First-principles data

Formula  Functional  Remark  E_rel (reference: bulk monoclinic P21/c) [meV per cation]
bulk polar orthorhombic (Pmn21) HfO2  PBEsol on r²SCAN+rVV10 geometries  not checked against measurements  115.1